Ca₄CuHf₃O₁₂ (P-1, triclinic) by r²SCAN (remark: the magnetic order is undecided) -> max. atomic moment 0.61 Bohr magnetons, spontaneous magnetization 0.05 T, magnitude of the spin polarisation of the Fermi-level density of states 100 %, lowest energy among non-FM spin configurations, referenced to FM -0.3 meV per magnetic atom
Y₆Ni₂Sn (Immm, orthorhombic) by r²SCAN (remark: the magnetic order is undecided) -> max. atomic moment 0.05 Bohr magnetons, spontaneous magnetization 0.02 T, magnitude of the spin polarisation of the Fermi-level density of states 8 %, lowest energy among non-FM spin configurations, referenced to FM 1 meV per magnetic atom
Bi₄FeAl₃O₁₂ (R3c, rhombohedral) by r2SCAN+U (remark: the magnetic order is undecided) -> max. atomic moment 3.96 Bohr magnetons, spontaneous magnetization 0.25 T, lowest energy among non-FM spin configurations, referenced to FM 0.0 meV per magnetic atom
Sc₂WAl₃ (P4/mmm, tetragonal) by r²SCAN (remark: the magnetic order is undecided) -> max. atomic moment 0.18 Bohr magnetons, spontaneous magnetization 0.03 T, magnitude of the spin polarisation of the Fermi-level density of states 13 %, lowest energy among non-FM spin configurations, referenced to FM 0.0 meV per magnetic atom
Co₇Ge₂ (P-3m1, trigonal) by r²SCAN -> max. atomic moment 1.98 Bohr magnetons, spontaneous magnetization 1.26 T, magnitude of the spin polarisation of the Fermi-level density of states 53 %, lowest energy among non-FM spin configurations, referenced to FM 85 meV per magnetic atom
Pb₂Mn₅O₁₂ (P-1, triclinic) by r2SCAN+U+rVV10 -> max. atomic moment 2.64 Bohr magnetons, spontaneous magnetization 0.71 T, lowest energy among non-FM spin configurations, referenced to FM 1 meV per magnetic atom
CsTa₆Si₆N₁₅ (P-62m, hexagonal) by r²SCAN (remark: the magnetic order is undecided) -> max. atomic moment 0.05 Bohr magnetons, spontaneous magnetization 0.03 T, magnitude of the spin polarisation of the Fermi-level density of states 66 %
Co₂Pt₃Ga (Cmmm, orthorhombic) by r²SCAN (remark: the magnetic order is undecided) -> max. atomic moment 2.14 Bohr magnetons, spontaneous magnetization 0.65 T, magnitude of the spin polarisation of the Fermi-level density of states 51 %, lowest energy among non-FM spin configurations, referenced to FM -1 meV per magnetic atom
Ni₁₉FeO₂₀ (P-1, triclinic) by r2SCAN+U -> max. atomic moment 3.41 Bohr magnetons, spontaneous magnetization 0.00 T, lowest energy among non-FM spin configurations, referenced to FM -106 meV per magnetic atom
Ni₃Be₂ (I4/mmm, tetragonal) by r²SCAN (remark: the magnetic order is undecided) -> max. atomic moment 0.83 Bohr magnetons, spontaneous magnetization 0.18 T, magnitude of the spin polarisation of the Fermi-level density of states 34 %, lowest energy among non-FM spin configurations, referenced to FM 0.0 meV per magnetic atom
Mn₃FeCo₄Bi₂ (I4/mmm, tetragonal) by r²SCAN -> max. atomic moment 3.76 Bohr magnetons, spontaneous magnetization 1.50 T, magnitude of the spin polarisation of the Fermi-level density of states 8 %, lowest energy among non-FM spin configurations, referenced to FM 7 meV per magnetic atom
Ni24Ru3OsZn4 (P4/mmm) by r²SCAN -> max. atomic moment 1.81 Bohr magnetons, spontaneous magnetization 0.69 T, magnitude of the spin polarisation of the Fermi-level density of states 39 %, lowest energy among non-FM spin configurations, referenced to FM 17 meV per magnetic atom
Fe2In2O7 (Fd-3m) by r²SCAN -> max. atomic moment 1.82 Bohr magnetons, spontaneous magnetization 0.00 T, lowest energy among non-FM spin configurations, referenced to FM -323 meV per magnetic atom
Ca3Mn2Si4O14 (C2/c) by r2SCAN+U (remark: the magnetic order is undecided) -> max. atomic moment 3.33 Bohr magnetons, spontaneous magnetization 0.34 T, lowest energy among non-FM spin configurations, referenced to FM 0.0 meV per magnetic atom
LiCaMnV₂(PO₄)₃ (Cc, monoclinic) by r2SCAN+U -> max. atomic moment 4.26 Bohr magnetons, spontaneous magnetization 0.00 T, lowest energy among non-FM spin configurations, referenced to FM -45 meV per magnetic atom
Mo2Co2BeSi (Cmcm) by r²SCAN -> max. atomic moment 0.97 Bohr magnetons, spontaneous magnetization 0.33 T, magnitude of the spin polarisation of the Fermi-level density of states 29 %, lowest energy among non-FM spin configurations, referenced to FM 16 meV per magnetic atom
Co₂MnSb (Cmcm, orthorhombic) by r²SCAN -> max. atomic moment 3.79 Bohr magnetons, spontaneous magnetization 1.39 T, magnitude of the spin polarisation of the Fermi-level density of states 50 %, lowest energy among non-FM spin configurations, referenced to FM 4 meV per magnetic atom
Cs₃Nb₉Sb₇ (Pmm2, orthorhombic) by r2SCAN+rVV10 (remark: the magnetic order is undecided) -> max. atomic moment 0.06 Bohr magnetons, spontaneous magnetization 0.01 T, magnitude of the spin polarisation of the Fermi-level density of states 5 %
Sc7W3O20 (P2/c) by r2SCAN+U (remark: the magnetic order is undecided) -> max. atomic moment 0.45 Bohr magnetons, spontaneous magnetization 0.03 T, lowest energy among non-FM spin configurations, referenced to FM 0.0 meV per magnetic atom
KIn3Ta3WO12 (Cm) by r²SCAN -> max. atomic moment 0.07 Bohr magnetons, spontaneous magnetization 0.01 T, magnitude of the spin polarisation of the Fermi-level density of states 52 %, lowest energy among non-FM spin configurations, referenced to FM 4.8 meV per magnetic atom
TaMoO₄ (P2/c, monoclinic) by HSE06 -> max. atomic moment 1.62 Bohr magnetons, spontaneous magnetization 0.00 T, lowest energy among non-FM spin configurations, referenced to FM -145 meV per magnetic atom
CoNi₈Ga₃ (C2/m, monoclinic) by r²SCAN -> max. atomic moment 1.81 Bohr magnetons, spontaneous magnetization 0.35 T, magnitude of the spin polarisation of the Fermi-level density of states 66 %, lowest energy among non-FM spin configurations, referenced to FM 90 meV per magnetic atom
AcFeGe₂O₇ (P3₁21, trigonal) by r2SCAN+U -> max. atomic moment 3.98 Bohr magnetons, spontaneous magnetization 0.00 T, lowest energy among non-FM spin configurations, referenced to FM -42 meV per magnetic atom
Ta₂VSnC₂S₂ (R-3m, rhombohedral) by r²SCAN -> max. atomic moment 0.61 Bohr magnetons, spontaneous magnetization 0.00 T, magnitude of the spin polarisation of the Fermi-level density of states 0.00 %, lowest energy among non-FM spin configurations, referenced to FM -17 meV per magnetic atom
Cu₂IrO₃ (C2/m, monoclinic) by r²SCAN -> max. atomic moment 0.74 Bohr magnetons, spontaneous magnetization 0.16 T, magnitude of the spin polarisation of the Fermi-level density of states 87 %, lowest energy among non-FM spin configurations, referenced to FM 16 meV per magnetic atom
Mn5As4 (P-43m) by r²SCAN -> max. atomic moment 4.24 Bohr magnetons, spontaneous magnetization 0.77 T, magnitude of the spin polarisation of the Fermi-level density of states 100 %
Co₄Ru₂OsGa₅ (P4/mmm, tetragonal) by r²SCAN -> max. atomic moment 0.80 Bohr magnetons, spontaneous magnetization 0.00 T, magnitude of the spin polarisation of the Fermi-level density of states 0.00 %, lowest energy among non-FM spin configurations, referenced to FM -30 meV per magnetic atom
Ni17Rh2O20 (P1) by r2SCAN+U -> max. atomic moment 1.67 Bohr magnetons, spontaneous magnetization 0.06 T, lowest energy among non-FM spin configurations, referenced to FM -90 meV per magnetic atom
Ca₃FeAlSi₃O₁₂ (Ia-3, cubic) by r2SCAN+U -> max. atomic moment 4.05 Bohr magnetons, spontaneous magnetization 0.00 T, lowest energy among non-FM spin configurations, referenced to FM -5 meV per magnetic atom
Mn₄MoN₅ (I4/m, tetragonal) by r²SCAN -> max. atomic moment 3.32 Bohr magnetons, spontaneous magnetization 0.00 T, magnitude of the spin polarisation of the Fermi-level density of states 0.00 %, lowest energy among non-FM spin configurations, referenced to FM -17 meV per magnetic atom
HfZr3Ti5 (P-6m2) by r²SCAN -> max. atomic moment 0.76 Bohr magnetons, spontaneous magnetization 0.02 T, magnitude of the spin polarisation of the Fermi-level density of states 1 %, lowest energy among non-FM spin configurations, referenced to FM -14 meV per magnetic atom
BaHfBi (I4/mmm, tetragonal) by r2SCAN+rVV10 (remark: the magnetic order is undecided) -> max. atomic moment 0.28 Bohr magnetons, spontaneous magnetization 0.00 T, magnitude of the spin polarisation of the Fermi-level density of states 0.00 %